DD-r2SCAN run on silicon, cadmium in an interstitial position (Cd(i)), net spin 0 μB at charge +2 and 1 μB at charge +1 (remark: one charge is never the lowest (negative U)) finished: (+2/+1) double donor level above the valence band = 0.54 eV, (+2/+1) double donor level below the conduction band = 0.61 eV
PBEsol + dilute-defect thermodynamics run on tetragonal pentamolybdenum trisilicide (space group I4/mcm), silicon self-interstitial (Si(i)) (remark: not checked against measurements) finished: low-T effective defect formation energy, E_f^eff, for the on-stoichiometry crystal = 4.87 eV